Simulation summary

Q: What does r2SCAN+rVV10 with HSE06 band edges give for a film of cubic ZnS(110) on α-Cr₂O₃(011̄2)?
A: The valence offset (film less substrate) is 0.471 eV and the conduction offset (film less substrate) is -0.670 eV.

Q: What does r2SCAN+rVV10 give for P6222 NbSi2(10-10) on I-42d AgInSe2(101) (remark: this method failed a lab check: work of separation)?
A: The work of separation is 1.56 J/m².